NbVCo2Sn2 in #6 by HSE06 -> calculated VBM–CBM gap 1.28 eV
MgMnSi4O10 in P4/ncc by HSE06 -> size of the largest magnetic moment inside any manganese atomic sphere 4.22 Bohr magnetons
CoAl2Cl8 in C2/c by r2SCAN+U+rVV10 -> calculated lowest direct bandgap 3.20 eV
Fe2RhSe4 in #12 by r2SCAN+rVV10 -> EFG Vzz (Fe) 4.33 ×10²¹ V/m², EFG asymmetry (Fe) 0.52, EFG Vzz (Rh) -2.17 ×10²¹ V/m², EFG asymmetry (Rh) 0.72